Simulation summary

r²SCAN-D4//ωB97X-D3(BJ) predicts that the gas-phase dissociative ionization e⁻ + BCl3(SMe2) → BCl2(SMe2)⁺ + Cl + 2 e⁻ (remark: not checked against measurements) has a thermochemical onset at 0 K of 10.26 eV. r²SCAN+rVV10 gives CO over Mo(110) half covered by a (2×1) O adlayer in threefold hollows (undissociated, 0.89 molecules/nm²) (remark: not checked against measurements) a binding energy to the surface (negative if bound) of -1.37 eV. HSE06 on r²SCAN geometries predicts that an O atom (bonded to 2 Ga and 1 Zn; 3.40 Å from the defect) at interstitial H (charge -1; as a hydroxyl; nearest metals Ga at 2.4 Å, Zn at 2.5 Å, Ga at 3.1 Å, Ga at 3.6 Å and Zn at 3.6 Å) in reduced-density amorphous InGaZnO₄ (ρ = 5.24 g cm⁻³) (remark: such values missed their lab check; a learned potential made the glass; it may ionize in a larger cell; metals trap two of the electrons, and in HSE06 such forms are almost never as stable as charge +1; includes a lasting rearrangement of the glass) has a ¹⁷O QCC (C_Q) of 5.43 MHz. DD-RSH-CAM predicts that F on Si's site in FeSi-type RuSi (P213) (remark: an unsure finite-size correction; spin-orbit coupling matters here, and is left out; a charge may not be stable; this method missed its lab check) has a (+/0) thermodynamic transition level above the valence band edge of 0.15 eV, a (+/0) thermodynamic transition level below the conduction band edge of 0.31 eV, a (0/-) thermodynamic transition level above the valence band edge of 0.17 eV and a (0/-) thermodynamic transition level below the conduction band edge of 0.29 eV. r²SCAN on r²SCAN+rVV10 geometries predicts that wurtzite ZnO with Al replacing Zn at the 180° domain wall on (101̄0) (IDB*-type inversion domain wall (zigzag), defect in the +1 charge state, areal defect density 1/101 Å⁻²) (remark: not checked against measurements; uncorrected for its images' field, which can attract the wall) has a domain-wall binding energy of the defect (positive = bound) of 0.118 eV and a magnitude of ΔE between the domains on either side of the wall of 0.000 eV. ωB97M-V//ωB97X-D3(BJ) gives gaseous IrCl(NH2) (name: amidochloroiridium) (remark: a ground state's spin is unsure; spin-contaminated) an energy of the optimised anion relative to the vertically formed anion of -0.35 eV. ωB97M-V/SMD//B3LYP-D4 with no outer waters gives [Au(C₂O₄)(OH)]2− in water (linear, singlet, ligand bound by 1 carboxyl O; ligand, in any protonation state: oxalate) a highest occupied MO energy of -9.149 eV, an E(LUMO) (may correspond to a diffuse state) of 1.071 eV, a ΔE_solv (continuum model) of -801.8 kJ mol⁻¹ and a μ (center-of-mass origin) of 17.46 D. HSE06 predicts that substitutional Cu on the Hf site (Cu_Hf) in ordered Hf₀.₅Zr₀.₅O₂ (Pc) (polar orthorhombic phase, Hf and Zr in alternate (001) planes, charge 0, spin 3/2, about C1 symmetry, nucleus: Hf with 7 O at 2.01 to 2.36 Å, 4.01 Å from the atom with the most spin) (remark: hardly checked against measurements for such a metal; a lower, rearranged state exists; the isotropic part lacks core polarization) has a smallest-magnitude principal value of the ¹⁷⁷Hf hyperfine tensor of -3.95 MHz, an intermediate-magnitude principal value of the ¹⁷⁷Hf hyperfine tensor of -4.13 MHz and a ¹⁷⁷Hf principal hyperfine coupling constant (largest in magnitude) of -4.30 MHz.